First-principles data

BiInTe(101) [#62], Te-terminated, with InTe beneath, from the bulk band edges; HSE06; E_vac − E_VBM: 5.32 eV
C5H10ErNO8(101) [#4], terminated by O (out of NO2), with 2 O (out of C2H5O2), a half layer of H, C, C2H5 (out of C2H5O2), NO (out of NO2) and 2 O beneath, from the bulk band edges; HSE06 (remark: 4f levels left out); E_vac − E_VBM: 8.63 eV
Ca3C3Cl2 [Cmcm], (130) surface, ending in Cl over Ca, from the bulk band edges; HSE06; E_vac − E_VBM: 3.76 eV
calcium metagermanate perovskite(120) [#62], O-terminated, with O and Ca2Ge2O2 beneath, from the bulk band edges; HSE06; E_vac − E_VBM: 8.03 eV
Sr3TiO5 [I4/mcm], (111) surface, ending in half a plane of Sr2Ti2 over SrO3, from the bulk band edges; HSE06; E_vac − E_VBM: 3.56 eV
Cd4OS3(110) [#31], S-terminated, with Cd and S beneath, from the bulk band edges; r²SCAN; E_vac − E_VBM: 6.46 eV
FeMo2S4(20-1) [#15], terminated by a half layer of S, with a half layer of S, Fe, Fe, Mo, Mo, 2 S, a half layer of S, 2 S, 2 S, Mo, Mo, Fe, Fe, Mo, Mo, 2 S, 2 S and 2 S beneath, from the bulk band edges; HSE06; E_vac − E_VBM: 5.05 eV
cadmium sulphide (CdS) [#160], (01-12) face, terminated by a half layer of S, with Cd and Cd beneath, from the bulk band edges; r²SCAN+rVV10; E_vac − E_VBM: 6.60 eV; vs experimental value: CdS (P63mc): ionisation energy = 7.21 eV
Ca2PN3(010) [#64], Ca-terminated, with N beneath, from the bulk band edges; r²SCAN; E_vac − E_VBM: 2.40 eV
InSb(P2O7)2 [Pna21], (001) surface, ending in O over O and O, from the bulk band edges; HSE06; E_vac − E_VBM: 11.24 eV
barium nonahydridorhenate (BaReH9) [#194], (11-24) face, terminated by a half layer of H, with H, a half layer of H, a half layer of H and BaReH beneath, from the bulk band edges; HSE06; E_vac − E_VBM: 7.36 eV
ordered GeSe0.75S0.25(010) [#31], Ge2Se2-terminated, with Ge2SeS beneath, from the bulk band edges; r²SCAN; E_vac − E_VBM: 4.49 eV
C2H20CuLi2N6O22P6(10-1) [#2], terminated by O (out of HNO2), with O (out of HP2O3), H (out of HO), H, O (out of HO), H, HP2O2 (out of HP2O3), HNO (out of HNO2) and O beneath, from the bulk band edges; r²SCAN+rVV10; E_vac − E_VBM: 5.99 eV
ordered In0.25Ga1.75O3(100) [#2], O-terminated, with Ga, O and Ga beneath, from the bulk band edges; r²SCAN; E_vac − E_VBM: 8.35 eV
zinc orthostannate (Zn2SnO4) [#65], (110) face, Zn-terminated, with O beneath, from the bulk band edges; HSE06; E_vac − E_VBM: 7.27 eV; vs experimental value: Zn2SnO4 (Fd-3m): ionisation energy = 7.94 eV
SnIrS [P21/c], (001) surface, ending in S over Sn, from the bulk band edges; r²SCAN; E_vac − E_VBM: 4.64 eV